First-principles data

We ran transition-state theory on ωB97M-V//r2SCAN+rVV10 on the reaction C-H* + RuO4 → C-(RuO4·H)* at a full inhibitor layer of HCOOH (bound by HCOOH + OH* → CHO2* + H2O; 1.4 per nm²) on methylated amorphous SiO2 with 2.8 Si-CH3/nm² and 1.4 OH/nm² (model of SiOCH) (1.45 nm² supercell, gas pressure 10 Pa) (remark: not checked against measurements; its electronic state is in doubt; one patch of a glass that a learned potential made; the slab may have a lower form; with estimated vibrations) and found that its log10 of the rate constant from the adsorbed state in s⁻¹ at 250 °C is -0.5.